berthierite (FeSb₂S₄) | r²SCAN | mean electron mass: 1.70 electron masses
Rb₃Ca₂Br₆F (space group I4/mmm) | r2SCAN+rVV10 | mean electron mass: 0.40 electron masses
Cu2Mn3V(PO4)6 (space group P1) | r2SCAN+U | mean electron mass: 11.00 electron masses
Lu₃AuO₆ (space group P1̄) | r²SCAN | mean electron mass: 2.00 electron masses
C₂₀H₂₅NO₄ (space group P1) | r2SCAN+rVV10 | mean electron mass: 5.40 electron masses
Bi₄MgO₉ (space group P2/c) | r²SCAN | mean electron mass: 0.98 electron masses
HoICl₂ (space group C2/m) | r2SCAN+rVV10 | mean electron mass: 0.91 electron masses
BiCrPoO6 (space group P-31c) | r²SCAN | mean electron mass: 1.70 electron masses
Cs₃CaZn₂F₉ (space group P3̄m1) | r²SCAN | mean electron mass: 0.53 electron masses
DyY₃V₄O₁₆ (space group C222) | r²SCAN | mean electron mass: 1.20 electron masses
Mn₃PdO₈ (space group R3̄m) | r2SCAN+U+rVV10 | mean electron mass: 1.10 electron masses
Ca₃GeSe₄ (space group Pmm2) | r2SCAN+rVV10 | mean electron mass: 0.41 electron masses
CsYCoBr₆ (space group C2) | r2SCAN+U+rVV10 | mean electron mass: 36.00 electron masses
inverse spinel nickel indium sulfide (space group Imma) | r²SCAN | mean electron mass: 0.35 electron masses
C11H20Cl2GeN2 (space group Cc) | r2SCAN+rVV10 | mean electron mass: 5.50 electron masses
In₂HfI₆ (space group R3̄) | r2SCAN+rVV10 | mean electron mass: 2.50 electron masses
Hg₂SiS₄ (space group I4̄2m) | r2SCAN+rVV10 | mean electron mass: 0.22 electron masses
gadolinium oxychloride (space group P4/nmm) | r²SCAN | mean electron mass: 2.90 electron masses
Ba₂Gd₂O₅ (space group P4mm) | r²SCAN | mean electron mass: 0.77 electron masses
Ba₂SrRhO₆ (space group C2/m) | r²SCAN | mean electron mass: 1.30 electron masses
Sr₂GaCmO₅ (space group Fmmm) | r²SCAN | mean electron mass: 0.49 electron masses
Ba2EuTaO6 (space group R-3) | r²SCAN | mean electron mass: 6.60 electron masses
ZrH₂Se (space group R3m) | r²SCAN | mean electron mass: 0.54 electron masses
CdZrWO₆ (space group P4₂nm) | r²SCAN | mean electron mass: 1.70 electron masses